Computed values

crystal & case & method & mean distance to the nearest neighbour [Å] & shortest distance from Al to its first shell of neighbours [Å] & longest distance from Al to its first shell of neighbours [Å] \\
\hline
CuPt-ordered GaAlAs2 & under uniaxial strain of -4.5% in the [0001] direction, other dimensions fixed & PBEsol & 2.405 & 2.399 & 2.429 \\